First-principles data

| formula | symmetry | case | theory | remark | result |
|---|---|---|---|---|---|
| trigonal S2 Se1 Sn1 Te1 W1 | #156 | neutral tellurium on the tin site (Te$_\text{Sn}$), 24-atom cell, chemical potentials of the pure elements | rVV10 | - | formation energy 0.73 eV |
| IrCo3 | P-6m2 | - | LDA | - | density of states within about 0.4 eV of the Fermi level 1.252 states/eV per atom; spin polarisation near the Fermi level -6.64 %; largest spin moment on one atom 1.611 μB |
| trigonal Ga1 In1 Sb2 (11$\bar{2}$0) | #156 | 4.5 Å thick | PET-OMat-S (machine-learned potential) | - | surface energy 0.30 J/m2 |
| orthorhombic Ge2 O8 Si1 Sn1 | #71 | neutral germanium monovacancy (V$_\text{Ge}$), 36-atom cell, chemical potentials of the pure elements | r²SCAN | doubtful: it includes the strain energy of another functional's geometry | formation energy 11.96 eV |